Simulation summary

Task: estimate the DFT-r2SCAN result for ordered NaSe0.5S0.5 (#187).
Answer: S–S nearest-neighbor distance 2.16 angstrom, Se–Se nearest-neighbor distance 2.44 angstrom, dNN(Na–S) 2.85 angstrom and dNN(Na–Se) 2.90 angstrom

Task: estimate the DFT-r2SCAN result for Sc2Rh2Zn (C2/c).
Answer: dNN(Rh–Zn) 2.52 angstrom and dNN(Sc–Rh) 2.69 angstrom

Task: estimate the DFT-r2SCAN result for MoFeB (Pmma).
Answer: B–B nearest-neighbor distance 1.89 angstrom, dNN(Fe–B) 2.14 angstrom and dNN(Mo–B) 2.32 angstrom

Task: estimate the DFT-r2SCAN result for TiCo3H (Pm-3m).
Answer: dNN(Co–H) 1.81 angstrom and dNN(Ti–Co) 2.55 angstrom